When an F atom (bonded to Si of the surface; F-surface Si 1.58 Å) of reacted CF4 (split into CF2 (on N) and 2 × F (on Si)) on adsorbate-free β-Si<sub>3</sub>N<sub>4</sub>(0001) (adsorbate coverage of 0.67 per nm²) is calculated with r2SCAN ΔSCF on r2SCAN+rVV10 geometries (remark: not checked against measurements; the surface is metastable, as it has a lower form; other products may be lower), the F 1s XPS chemical shift referenced to the F atom bonded to C in the free CF<sub>4</sub> molecule is -4.33 eV, the F 1s binding-energy shift excluding final-state relaxation, relative to F bound to C in gaseous CF<sub>4</sub> is -2.34 eV and the electronic relaxation part of the fluorine 1s XPS shift, referenced to F attached to C in CF<sub>4</sub> vapour is -1.99 eV.
When an F atom (in F5W; bonded to W; F-W 1.89 Å) of the adsorbed product of the step O-H* + WF6 → O-WF5* + HF on bixbyite-phase In<sub>2</sub>O<sub>3</sub>(111) after hydroxylation, with 3.4 OH/nm² in bridging positions (adsorbate coverage of 0.56 per nm²) is calculated with HSE06 ΔSCF on r2SCAN+rVV10 geometries (remark: not checked against measurements; the product may have lower forms; less sure, as electrons probably drifted into a level that the hole pulls down), the F 1s XPS chemical shift referenced to the F atom bonded to W in the free WF<sub>6</sub> molecule is -3.78 eV.
When an F atom (in F4W; bonded to W; one of 2 alike) of the adsorbed product of the step O-H* + O-WF5* → (O)2WF4* + HF (earlier: WF6 binds at O-H and loses F as HF) on α-cristobalite SiO<sub>2</sub>(101) with 4.9 Q³ silanols/nm² (adsorbate coverage of 0.61 per nm²) is calculated with r2SCAN ΔSCF on r2SCAN+rVV10 geometries (remark: not checked against measurements; the product may have lower forms; less sure, as electrons probably drifted into a level that the hole pulls down), the F 1s XPS chemical shift referenced to the F atom bonded to W in the free WF<sub>6</sub> molecule is -1.96 eV and the electronic relaxation part of the fluorine 1s XPS shift, referenced to F attached to W in WF<sub>6</sub> vapour is -0.96 eV.
When an F atom (no bond to the surface; accepting an H bond from O) of reacted NF3 (split into FNO (with O from the slab, with no bond to the surface) and 2 × F (on Hf)) on hydroxylated monoclinic HfO<sub>2</sub>(-111) slab carrying 2.3 terminal OH groups, 2.3 bridging OH groups and 2.3 H<sub>2</sub>O molecules per square nanometer of surface (adsorbate coverage of 0.76 per nm²) is calculated with HSE06 ΔSCF on r2SCAN+rVV10 geometries (remark: not checked against measurements; other products may be lower; less sure, as electrons probably drifted into a level that the hole pulls down; a charge-transfer final state, so the main line may lie higher), the F 1s XPS chemical shift referenced to the F atom bonded to N in the free NF<sub>3</sub> molecule is -6.27 eV.